{"formula": "(10-10)-oriented Al6Sc2Zr surface", "sg": "P6/mmm", "case": "t_film = 19.9 Å", "xc": "optB86b-vdW", "remark": "doubtful: it includes the strain energy of another functional's geometry", "surface energy [J/m2]": 1.4}
{"formula": "(11-20)-oriented Ag4CuIn surface", "sg": "P3m1", "case": "t_film = 5.9 Å", "xc": "MACE-MPA-0 (machine-learned potential)", "surface energy [J/m2]": 0.6}
{"formula": "(10-10)-oriented As2MnSc6 surface", "sg": "P-62m", "case": "t_film = 12.5 Å", "xc": "PBEsol", "surface energy [J/m2]": 1.2}
{"formula": "Pt5Ni4", "sg": "C2/m", "case": "(001) surface, 7.6 Å film", "xc": "PET-OMat-S (machine-learned potential)", "surface energy [J/m2]": 1.9}
{"formula": "(001)-oriented Au3Cu2 surface", "sg": "C2/m", "case": "t_film = 8.9 Å", "xc": "HSE06", "remark": "doubtful: it includes the strain energy of another functional's geometry", "surface energy [J/m2]": 1.1, "measured": "Cu0.4Au0.6 (alloy): mean surface energy = 0.91 J/m² (1123 K)"}
{"formula": "(110)-oriented CuGa5Ti4 surface", "sg": "P4/m", "case": "t_film = 17.5 Å", "xc": "PET-OMat-S (machine-learned potential)", "surface energy [J/m2]": 1.8}
{"formula": "(001)-oriented Al2MoO6 surface", "sg": "P42/mnm", "case": "t_film = 12.9 Å", "xc": "r²SCAN-L", "remark": "doubtful: it includes the strain energy of another functional's geometry", "surface energy [J/m2]": 1.5}
{"formula": "kotulskite (PdTe)", "case": "(11-20)-oriented surface, t_film = 6.2 Å", "xc": "r²SCAN+rVV10", "remark": "doubtful: it includes the strain energy of another functional's geometry", "surface energy [J/m2]": 0.7}
{"formula": "TiTaWRu", "sg": "P4mm", "case": "(110) surface, 8.9 Å film", "xc": "r2SCAN", "surface energy [J/m2]": 3.0}
{"formula": "(100)-oriented IrSrTa surface", "sg": "P4/nmm", "case": "t_film = 6.8 Å", "xc": "PET-MAD-S 1.6 (machine-learned potential)", "surface energy [J/m2]": 1.5}
{"formula": "(100)-oriented CuGaPt2 surface", "sg": "I4/mmm", "case": "t_film = 4.0 Å", "xc": "r2SCAN", "surface energy [J/m2]": 1.8}
{"formula": "(100)-oriented GeS3Sc4 surface", "sg": "I4/mmm", "case": "t_film = 10.5 Å", "xc": "SevenNet-0 (machine-learned potential)", "surface energy [J/m2]": 0.5}
{"formula": "(100)-oriented Au4CeZn2 surface", "sg": "I4/mmm", "case": "t_film = 3.5 Å", "xc": "MACE-MPA-0 (machine-learned potential)", "surface energy [J/m2]": 1.0}
{"formula": "(001)-oriented Au2CaMg4 surface", "sg": "P42/mnm", "case": "t_film = 4.4 Å", "xc": "HSE06", "remark": "doubtful: it includes the strain energy of another functional's geometry", "surface energy [J/m2]": 0.9}
{"formula": "MgZn2Al2", "sg": "I4/mmm", "case": "(100) surface, 11.6 Å film", "xc": "PBEsol", "surface energy [J/m2]": 1.1}
{"formula": "La2Pd2Au3", "sg": "C2/m", "case": "(001) surface, 13.4 Å film", "xc": "HSE06", "remark": "doubtful: it includes the strain energy of another functional's geometry", "surface energy [J/m2]": 1.1}
{"formula": "(100)-oriented MoTa6W surface", "sg": "I4/mmm", "case": "t_film = 11.4 Å", "xc": "HSE06", "remark": "doubtful: it includes the strain energy of another functional's geometry", "surface energy [J/m2]": 2.8}
{"formula": "NiCu3Al", "sg": "R3m", "case": "(11-20) surface, 5.2 Å film", "xc": "PBEsol", "surface energy [J/m2]": 1.8}
{"formula": "(110)-oriented Al2Ru3TaTi4 surface", "sg": "P4mm", "case": "t_film = 4.3 Å", "xc": "HSE06", "remark": "doubtful: it includes the strain energy of another functional's geometry", "surface energy [J/m2]": 2.1}
{"formula": "(010)-oriented CrV surface", "sg": "Cmmm", "case": "t_film = 4.1 Å", "xc": "r²SCAN+rVV10", "remark": "doubtful: it includes the strain energy of another functional's geometry", "surface energy [J/m2]": 3.3}
{"formula": "(10-11)-oriented Al4Pt2Ru surface", "sg": "R-3m", "case": "t_film = 10.8 Å", "xc": "HSE12s+SOC", "remark": "doubtful: it includes the strain energy of another functional's geometry", "surface energy [J/m2]": 2.0}
{"formula": "(010)-oriented Ba2CI2N2 surface", "sg": "C2/m", "case": "t_film = 7.1 Å", "xc": "vdW-DF2", "remark": "doubtful: it includes the strain energy of another functional's geometry", "surface energy [J/m2]": 0.3}
{"formula": "Hf2Ge", "sg": "I4/mcm", "case": "(101) surface, 10.2 Å film", "xc": "PET-OMAD-S (machine-learned potential)", "surface energy [J/m2]": 2.0}
{"formula": "(100)-oriented Rh2Sn2Sr surface", "sg": "P4/nmm", "case": "t_film = 4.5 Å", "xc": "r2SCAN", "surface energy [J/m2]": 1.0}